β-trisilicon tetranitride [#176], Pt replacing Si (Pt_Si), charge -3, spin 1/2, about C1 symmetry, nucleus: N with 2 Si at 1.64 to 1.67 Å and 1 Pt at 2.00 Å, 2.0 Å from the atom with the most spin / r²SCAN on HSE06 geometries / e²Qq/h (¹⁴N): -1.86 MHz / atomic spin population (Voronoi partitioning): 0.036 electrons
α-gallium(III) nitride, Fe interstitial (Fe_i), charge +3, spin 5/2, about C3v symmetry, nucleus: N with 4 Ga at 1.96 to 2.02 Å, 2.53 Å from the atom with the most spin, mean of 3 alike / r²SCAN on HSE06 geometries / e²Qq/h (¹⁴N): -0.80 MHz / atomic spin population (Voronoi partitioning): 0.082 electrons